Computed values

DFT (PBEsol) gives the point defect v_F⁰ in TiMnF6 (R-3) (32-site supercell) (remark: doubtful: the moment doesn't fit the electron count, so bands are partly filled on this k-mesh) a M_tot per cell of 19.99 μ_B and a max. atomic spin moment ms of 4.287 μ_B. DFT (PBEsol) gives the point defect Zn_Au in CuAuF6 (R-3) (1 of 4 replaced) (remark: doubtful: two programs disagree under PBEsol) a M_tot per cell of 3 μ_B and a max. atomic spin moment ms of 0.634 μ_B. vdW-DF2 gives the point defect v_Na⁰ in TaSr3NaO6 (R-3c) (44-site supercell) a M_tot per cell of 1 μ_B and a max. atomic spin moment ms of 0.124 μ_B. r2SCAN+D3(BJ)-ATM gives the point defect N_O (next to 3 Sc) in Sc2BaO4 (Cmcm) (1 of 24 replaced) a M_tot per cell of 1 μ_B and a max. atomic spin moment ms of 0.695 μ_B. N12 gives the point defect Ti_In in AlInSe3 (Cc) (1 of 6 replaced) a M_tot per cell of 0.999 μ_B and a max. atomic spin moment ms of 0.726 μ_B. DFT (PBEsol) predicts that the point defect N_O (site 4 of 4) in Cu2UP2O10 (C2/m) (1 of 20 replaced) has a M_tot per cell of 1 μ_B and a max. atomic spin moment ms of 0.610 μ_B. rev-vdW-DF2 gives the point defect Co_Cu (site 1 of 2) in Cu4YBa2O8 (Y124) (25% Co substitution) (remark: doubtful) a M_tot per cell of 1.946 μ_B and a max. atomic spin moment ms of 1.556 μ_B. DFT (PBEsol) gives the point defect v_Zn⁰ (site 2 of 3) in Zn3Cd2Mg3O8 (P3m1) (48-site supercell) (remark: doubtful: the moment doesn't fit the electron count, so bands are partly filled on this k-mesh) a M_tot per cell of 1.681 μ_B and a max. atomic spin moment ms of 0.322 μ_B. DFT (PBEsol) predicts that the point defect N_O (2-fold site) in V2NiO6 (Amm2) (16.7% N substitution) has a M_tot per cell of 3 μ_B and a max. atomic spin moment ms of 1.621 μ_B. r2SCAN meta-GGA predicts that Se substituting for I in Ac3O4I (P4/mmm) (1 in 4) has a M_tot per cell of 1 μ_B and a max. atomic spin moment ms of 0.437 μ_B. r2SCAN+rVV10 predicts that the point defect Pt_Co (site 1 of 2) in Co2Ca3O6 (R-3c) (1 of 8 replaced) has a M_tot per cell of 11 μ_B and a max. atomic spin moment ms of 2.829 μ_B. MS2 predicts that Cl substituting for S (5-fold site) in Ba2SiO2S2 (P21/m) (1 in 8) has a M_tot per cell of 1 μ_B and a max. atomic spin moment ms of 0.204 μ_B. r2SCAN+rVV10 predicts that Fe substituting for Mo (site 1 of 3) in Mo2STe3 (P-6m2) (1 in 12) (remark: doubtful: the moment doesn't fit the electron count, so bands are partly filled on this k-mesh) has a M_tot per cell of 2.131 μ_B and a max. atomic spin moment ms of 3.592 μ_B. HSE12s predicts that the point defect Co_Ru in Ru4YLa (F-43m) (1 of 16 replaced) (remark: doubtful) has a M_tot per cell of 10.98 μ_B. SOGGA gives the point defect Mo_Ta in TaLiNa2S4 (P-42m) (1 of 4 replaced) a M_tot per cell of 1 μ_B and a max. atomic spin moment ms of 0.667 μ_B. r2SCAN meta-GGA gives the point defect Fe_Ta in pyrochlore Ta2Ca2O7 (1 of 8 replaced) a M_tot per cell of 3 μ_B and a max. atomic spin moment ms of 2.423 μ_B. DFT (PBEsol) predicts that Ga substituting for Ge (site 2 of 2) in SnGe2SiSe8 (P2) (1 in 8) (remark: doubtful: the moment doesn't fit the electron count, so bands are partly filled on this k-mesh) has a M_tot per cell of 0.738 μ_B and a max. atomic spin moment ms of 0.046 μ_B. DFT-LDA predicts that the point defect v_H⁰ (site 1 of 3) in Mg2SrH6 (P4/mmm) (72-site supercell) has a M_tot per cell of 0.926 μ_B and a max. atomic spin moment ms of 0.030 μ_B. DFT (PBEsol) predicts that the point defect Si_N (next to 2 Ge and 1 Hf) in HfGeN2O (Cm) (1 of 14 replaced) (remark: doubtful: it relaxed to a cell whose proportions differ from the given one's by over 8%) has a M_tot per cell of 1 μ_B and a max. atomic spin moment ms of 0.331 μ_B. r2SCAN+rVV10 gives the point defect Co_Fe (site 2 of 3) in Fe3NbLi4O12 (P2) (1 of 6 replaced) (remark: not the ground state) a M_tot per cell of 17 μ_B and a max. atomic spin moment ms of 2.377 μ_B. DFT (PBEsol) predicts that the point defect Ru_Zn in orthorhombic ZnSiN2 (Pna2_1) (12.5% Ru substitution) has a M_tot per cell of 2 μ_B and a max. atomic spin moment ms of 1.092 μ_B. DFT (PBEsol) gives the point defect N_O (site 1 of 4) in ordered Mg0.875Zn0.125O (Pmmm) (1 of 16 replaced) a M_tot per cell of 0.999 μ_B and a max. atomic spin moment ms of 0.448 μ_B. optB86b-vdW predicts that the point defect In_Sn in SnGeS2Se2 (P2_1/m) (1 of 4 replaced) (remark: doubtful: the moment doesn't fit the electron count, so bands are partly filled on this k-mesh) has a M_tot per cell of 0.778 μ_B and a max. atomic spin moment ms of 0.151 μ_B. r2SCAN+rVV10 gives the point defect v_Ga⁰ (site 4 of 7) in AlGa7As7Sb (R3m) (48-site supercell) (remark: doubtful) a M_tot per cell of 0.250 μ_B and a max. atomic spin moment ms of 0.049 μ_B.